{"compound": "polar orthorhombic hafnium oxide", "space_group": "Pca21", "system": "Ti_Hf–Vac_O, charge -2, spin 1, on the O site with 4 Hf at a mean 2.18 Å, about C1 symmetry, nucleus: Hf with 6 O at 2.03 to 2.23 Å, 3.72 Å from the atom with the most spin", "method": "r²SCAN on HSE06 geometries", "remark": "hardly checked against measurements for such a metal; the electron may be partly the host's own; the isotropic part lacks core polarization", "isotropic hyperfine coupling constant of ¹⁷⁷Hf [MHz]": 7.49, "¹⁷⁷Hf anisotropic hyperfine parameter b (A∥ = a + 2b) [MHz]": 0.77}
{"compound": "HfSiO4 (hafnium silicate)", "space_group": "I41/amd", "system": "N_O–Si_Hf, charge -2, spin 1/2, about C1 symmetry, nucleus: Hf with 7 O at 2.12 to 2.29 Å and 1 N at 2.15 Å, 3.05 Å from the atom with the most spin", "method": "HSE06", "remark": "the isotropic part lacks core polarization", "isotropic hyperfine coupling constant of ¹⁷⁷Hf [MHz]": 7.93, "¹⁷⁷Hf anisotropic hyperfine parameter b (A∥ = a + 2b) [MHz]": -0.24}
{"compound": "HfZrO4 (HZO)", "space_group": "Pc", "system": "F_O–F_O, polar orthorhombic phase, Hf and Zr in alternate (001) planes, charge +1, spin 1/2, on the O site with 1 Hf and 2 Zr at a mean 2.11 Å and the O site with 2 Hf and 1 Zr at a mean 2.11 Å, about C1 symmetry, nucleus: Hf with 7 O at 2.06 to 2.32 Å, 3.27 Å from the atom with the most spin", "method": "DD-PBE0 on HSE06 geometries", "remark": "hardly checked against measurements for such a metal; this charge is never the stable one; the isotropic part lacks core polarization", "isotropic hyperfine coupling constant of ¹⁷⁷Hf [MHz]": -10.3, "¹⁷⁷Hf anisotropic hyperfine parameter b (A∥ = a + 2b) [MHz]": 1.70}